Simulation summary

Crystal & Symmetry & System & Theory & Remark & Result \\
\hline
cubic Mo & Im$\bar{3}$m & unsupported (100) film with a thickness of 0.63 nm, made, thickness 4 ML, temperature 300 K, current direction [011] & PBEsol + non-self-consistent spin-orbit coupling on rescaled r2SCAN geometries & not checked against measurements; functionals differ widely on its moments & ballistic conductance normalised to width 9.83 G₀/nm; area-specific ballistic conductance G$_{bal}$/A 1.22 ×10¹⁵ S/m²; ballistic conductance per area normalized to the bulk value 0.995; σ/σ$_{bulk}$ in the constant relaxation time approximation with τ = τ$_{bulk}$ 0.505 \\
gaseous In(allyl)3 & - & name: tris(allyl)indium & binary-encounter-Bethe (BEB) theory on Hartree-Fock orbitals with an ωB97M-V threshold & not checked against measurements & maximum of the total ionization cross section σ$_{ion}$(E) for electron collisions 26.8 Å²; incident electron energy at maximum ionization cross section 72 eV \\
cubic Ge & Fd$\bar{3}$m & Ge-site Sb at the (111) ISF, defect charge +1, its bulk site taken as zero & r2SCAN (VASP) & not checked against measurements & E$_{site}$ at d = 0.4 Å from the fault center (hexagonal layer) -0.068 eV; E$_{site}$ at d = 2.9 Å from the fault center (hexagonal layer) -0.044 eV; site energy at 3.7 Å from the fault center (cubic stacking) -0.022 eV; site energy at 10.3 Å from the fault center (cubic stacking) 0.000 eV \\
HCl/α-cristobalite SiO$_{2}$(101) with 4.9 OCH$_{3}$ nm⁻² & - & molecular adsorption, coverage 0.61 nm⁻² & r2SCAN+rVV10 & - & net QTAIM charge of the adsorbate -0.04 e; ΔE$_{vac}$ on adsorption 0.38 eV \\
(CH3)3CNH2 adsorbed on N-terminated ε-TaN(10-11) & - & - & rev-vdW-DF2 & this method missed its lab check on binding energies & harmonic-oscillator adsorption free energy at 10 Pa, 200 °C -0.62 eV; harmonic-oscillator adsorption free energy at 10 Pa, 300 °C -0.36 eV; harmonic-oscillator adsorption free energy at 10 Pa, 400 °C -0.10 eV \\
interstitial O in amorphous Ga-Zn oxide (Ga:Zn = 5:1) & - & at a site where it rests at charge 0 as a peroxide ion, with O bonded to Ga at 1.94 Å, Ga at 2.03 Å, and O bonded to Ga at 1.91 Å, Ga at 2.08 Å, Fermi level at the conduction band minimum, against ½O2 & HSE06 (relaxed in HSE06) & a learned potential made the glass; not checked against measurements, and a related check on crystals missed; one site in one model; a lower form of another sort isn't counted & ΔE$_{f}$ (charge -1) -0.15 eV \\
β-Si$_{3}$N$_{4}$ & P6$_{3}$/m & Sb$_\text{N}$ defect, charge -1, spin 1/2, on the N site with 3 Si at a mean 1.74 Å, about Cs symmetry, nucleus: Si with 4 N at 1.68 to 1.75 Å, 3.1 Å from the atom with the most spin, mean of 2 alike & DD-PBE0 on HSE06 geometries & this charge is never the stable one; the isotropic part lacks core polarization & isotropic hyperfine interaction with the ²⁹Si nucleus -103 MHz; anisotropic part b of the silicon-29 hyperfine interaction (where A∥ = a + 2b) -5.65 MHz \\
SiH$_{2}$Cl$_{2}$/α-Al$_{2}$O$_{3}$(0001) adsorption system, bare surface & - & coverage 0.73 per nm², reacted: split into SiH2 (on O) and 2 × Cl (on Al), 2 Si-Cl bonds opened & rev-vdW-DF2//r2SCAN+rVV10 & not checked against measurements; other products may be lower & E$_{ads}$ for reactive adsorption from the gas phase (negative if exothermic) -2.89 eV \\
hydroxylated monoclinic HfO$_{2}$($\bar{1}$11) slab with surface densities of 2.3 terminal OH, 2.3 bridging OH and 2.3 H$_{2}$O per nm² & - & etch step *Hf + *OH + HF(g) + HF(g) → *Hf-F + HF(g) + H2O(g) (HF turning OH into H2O, with a second HF as the proton's relay), in-plane supercell area: 1.31 nm2 & r2SCAN+rVV10 & not checked against measurements; a better way to the gas may need less; the product is barely a minimum & energy required to desorb both product molecules into the gas phase 2.18 eV \\
glassy Ga$_{2}$O$_{3}$ & - & O atom (bonded to 3 Ga at 1.83 to 1.95 Å), defect-free quenched configuration #2 & r2SCAN with semicore states & such values missed their lab check; a learned potential made the glass & NQCC C_Q for ¹⁷O 6.85 MHz \\
Pca2_1 ZrO$_{2}$ (001) slab in vacuum (2 cation layers) & - & polar along c, 1 F⁻_ads (positive face) and 1 F_O (negative face) per 27 Å² surface cell, polarity labels refer to the as-cut slab & r2SCAN+rVV10 & not checked against measurements; the film left that phase as it relaxed, and what it became depends on the search & mean bond length of F bound to 1 cation (at the polarization's positive face) 1.91 Å; mean Bader charge of F bound to 1 cation (at the polarization's positive face) -0.70 e; average bond length of 2-fold coordinated O at the positive polar surface 1.96 Å; mean Bader partial charge on oxygen atoms bridging 2 cations at the face toward which the polarization points -1.21 e; average bond length of 3-fold coordinated O at the positive polar surface 2.17 Å; mean Bader partial charge on oxygen atoms bridging 3 cations at the face toward which the polarization points -1.26 e \\
amorphous indium gallium oxide with an atomic In:Ga ratio of 1:5 & - & O atom (bonded to 2 In and 2 Ga; 3.83 Å from the defect) at interstitial H (charge +1; as a hydroxyl; nearest metals Ga at 2.3 Å, Ga at 2.4 Å, Ga at 2.5 Å, In at 3.1 Å and In at 3.2 Å) & HSE06 on r2SCAN geometries & such values missed their lab check; a learned potential made the glass & NQCC C_Q for ¹⁷O -2.84 MHz \\
hexagonal Cu$_{3}$Mg$_{2}$Si & P6$_{3}$/mmc & - & RPBE + Boltzmann transport & the same calculation in r2SCAN missed its lab check & electron mean free path in the a direction at 295 K, as the ρλ product over the electron-phonon resistivity 17.6 nm; electron mean free path in the c direction at 295 K, as the ρλ product over the electron-phonon resistivity 18.6 nm; current-weighted electron mean free path along the a axis at 295 K 19.2 nm; current-weighted electron MFP along c at 295 K 19.1 nm \\
SiO$_{2}$/Si$_{0.75}$Ge$_{0.25}$(110) strained to Si & - & Si atom (bonded to 4 O at 1.60 to 1.62 Å; 3.9 Å into the amorphous SiO2 from the interface) in a stack & DFT-HSE06 & one small model of the interface & ground-state IAO charge of Si 1.85 e \\
amorphous In-Zn oxide (In:Zn = 1:2) & - & O atom (bonded to 3 In and 1 Zn; 2.69 Å from the defect) at an O vacancy (charge +2; the missing O was bonded to 3 In and 2 Zn; nearest metals Zn at 2.2 Å, In at 2.4 Å, In at 2.4 Å, Zn at 2.4 Å and In at 2.6 Å) & LAK on r2SCAN geometries & such values missed their lab check; a learned potential made the glass & NQCC C_Q for ¹⁷O 1.40 MHz \\
FSG (SiOF) with 7 at.% F (modeled as Si$_{36}$F$_{8}$O$_{68}$) & - & reaction Si-O + H2O → Si-OH + H-O of one molecule with one Si-O bond, representative scissile bond of 1.62 Å, attacked Si center 4-fold coordinated by O, departing O 2-fold by Si with a bond angle of 135° & r2SCAN+rVV10 & barely checked against measurements; the glass is a bond-switching model; probably about 0.2 eV too low, to judge by coupled cluster on molecules & saddle-point energy (isolated molecule + pristine glass taken as zero) 1.25 eV; transition-state energy above the molecule's lowest state beside the bond 1.73 eV \\
cubic AlRu & Pm$\bar{3}$m & interstitial He diffusion & DFT-r2SCAN & not checked against measurements; the barrier differs much at the rougher settings that chose the path & migration energy for three-dimensional diffusion excluding zero-point energy 0.39 eV; ZPE-corrected migration barrier for 3D diffusion 0.39 eV \\
CH$_{3}$C(CH$_{2}$)O(a) → CH$_{3}$C(CH)O(a) + H(a) on the Ru(0001) facet & - & - & rev-vdW-DF2 & this method missed its lab check & E$_{a}$ from the adsorbed reactant 0.30 eV \\
H abstraction from adsorbed cyclo[CCHCHCHCH] giving adsorbed cyclo[CCCHCHCH] and adsorbed H on Ni-terminated δ-Ni$_{2}$Si(100) (b < a < c setting) & - & - & optB88-vdW//rev-vdW-DF2 & not checked against measurements & ΔE of reaction with adsorbates at infinite separation 0.21 eV \\
Si2ON2 & Cmc21 & interstitial Zn & DFT-HSE06 & a lower state may be missing; this method missed its lab check on levels & zero-phonon line energy E$_{ZPL}$ for capture of a hole by the defect with charge 0 3.45 eV; lattice relaxation energy for hole capture by the 0 charge state 1.11 eV; ⟨ħω⟩ (h⁺ capture, initial q = 0) 67 meV; lower bound on the Huang–Rhys factor S for hole capture in charge state 0 16.6; classical NMP hole-capture barrier (initial charge state 0) 1.23 eV; peak photon energy emitted if hole capture by the 0 charge state is radiative 2.34 eV \\
oxygen-deficient brookite TiO$_{2}$ with 1 O vacancy and 2 Ti-site Ga per 16 f.u. & - & lowest-energy config. found, stress σ = 0 & DFT-PBEsol & the same calculation in r2SCAN+rVV10 missed its lab check; these methods wrongly put other TiO2 phases below rutile; the brookite cell's phonons weren't tested & energy with the rutile phase taken as zero -28.1 meV per formula unit \\
orthorhombic Ag$_{7}$Ca$_{2}$ & Cmcm & cell setting with b < a < c & DFT-r2SCAN & - & unit cell dimension a 9.471 Å; unit-cell edge length b 5.532 Å; cell parameter along the c axis 14.059 Å \\
hydrogenated amorphous silicon carbide (SiC:H) with 42% H (modelled as Si40C44H60) & - & reaction Si-H + HF → Si-F + H2 of one molecule with one Si-H bond, mean over 3 typical bonds & r2SCAN+rVV10 & this method missed its lab check on reaction energies; the glass is a bond-switching model & reaction energy (relative to the gas-phase molecule and pristine glass, by-product in the gas phase, negative if exothermic) -1.36 eV \\
gaseous InMe2(OPh) & - & name: dimethyl(phenoxo)indium & ωB97M-V//ωB97X-D3(BJ) & not checked against measurements & vertical ionization potential 7.65 eV; ionization energy (adiabatic) 7.12 eV; AEA 0.91 eV; anion VDE 1.89 eV \\
gaseous Zr(OEt)⁻ & - & triplet, anion of: ethoxozirconium & r2SCAN-D4//ωB97X-D3(BJ) & the singlet is spin-contaminated, so the true gap is probably about twice this & electronic energy difference (singlet minus triplet) 0.15 eV \\
amorphous InGaZnO_x (In/Ga/Zn molar ratio 1/1/4) & - & O atom (bonded to 1 In, 1 Ga and 1 Zn; 3.62 Å from the defect) at interstitial H (charge +1; as a hydroxyl; nearest metals Zn at 2.3 Å, Zn at 2.4 Å, Zn at 2.5 Å, Zn at 2.6 Å and In at 2.7 Å) & DFT-r2SCAN & not checked against measurements; a learned potential made the glass; without the cell's charged background, about 0.2 eV higher per unit of positive charge; with the core hole its sign may differ & initial-state O 1s core-level binding energy shift relative to the O average in the defect-free film 0.02 eV; ΔE$_{B}$(O 1s, initial state) with respect to the same site in the defect-free cell 0.21 eV \\
α-TeO$_{2}$ & - & Ga$_\text{Te}$ defect & r2SCAN with HSE06 band edges & a lower state may be missing; the carriers may be the host's own; a charge may not be stable & zero-phonon line energy E$_{ZPL}$ for capture of a hole by the defect with charge -3 3.52 eV; lattice relaxation energy for hole capture by the -3 charge state 1.03 eV; ⟨ħω⟩ (h⁺ capture, initial q = -3) 43 meV; classical NMP hole-capture barrier (initial charge state -3) 1.50 eV; PL FWHM (300 K, hole capture, initial charge -3) 0.60 eV \\
gas-phase reaction Al(C2H5)2(acac) → Al(CH3C(O)CHC(CH2)O)(C2H5) + C2H6 & - & acac: acetylacetonate & transition-state theory on r2SCAN-D4//PBE0-D3(BJ) with Lindemann falloff & the same calculation in ωB97M-V missed its lab check on main-group rates & log10 k(T, p) in s⁻¹ for T = 300 °C, p = 100 Pa, bath gas N$_{2}$ -6.6 \\
amorphous InGaZnO_x (In/Ga/Zn molar ratio 1/2/1) & - & O atom (of a hydroxyl; neighbours Ga at 2.03 Å (which has 5 O), Ga at 2.05 Å (5 O), Zn at 2.22 Å (5 O); H at 0.981 Å; 0.98 Å from the defect) at interstitial H (charge +1; as a hydroxyl; nearest metals Ga at 2.4 Å, Ga at 2.4 Å, Zn at 2.4 Å, Ga at 2.7 Å and Zn at 2.9 Å) & HSE06 on r2SCAN geometries & such values missed their lab check; a learned potential made the glass & NQCC C_Q for ¹⁷O -5.17 MHz; EFG tensor asymmetry 0.77 \\
bimolecular gas-phase exchange RuCl2(CO)3 + AlH3 → RuHCl(CO)3 + AlH2Cl & - & - & ωB97X-D3(BJ) & - & entropy of reaction at 298 K and 1 bar 19.5 J/(mol K); zero-point vibrational energy contribution to the heat of reaction 6.8 kJ mol⁻¹ \\
I loss from SiClI$_{2}$* to give SiClI* and I* on the Si-terminated (10$\bar{1}$1) facet of hexagonal-phase MoSi$_{2}$ & - & - & optB88-vdW//rev-vdW-DF2 & the same calculation in rev-vdW-DF2 missed its lab check; the surface itself rearranges & E$_{a}$ from the adsorbed reactant 0.09 eV \\
cubic AlP & - & Sn$_\text{Al}$ defect, 1E20 defects/cc, defect charge +1, free-carrier scattering off & PBEsol (partly with r2SCAN force constants) + T-matrix and Boltzmann transport & the same calculation in r2SCAN missed its lab check on dopants that give free carriers; the defect's scattering is probably a little low & lattice thermal conductivity (T = 300 K, boundary mean free path Λ$_{b}$ = 20 nm) 9.63 W/(m K); lattice thermal conductivity (T = 300 K, boundary mean free path Λ$_{b}$ = 100 nm) 18.1 W/(m K); lattice thermal conductivity (T = 300 K, boundary mean free path Λ$_{b}$ = 1000 nm) 27.5 W/(m K) \\